1. hexagonal BeNaAs (space group P6_3/mmc), ε_biax = +2% in the (10-10) plane, all other strains zero: r²SCAN static dielectric constant κ 11.5
2. orthorhombic MgSnCd2O4 (space group Imm2): r²SCAN cell volume per atom 17.0 Å^3/atom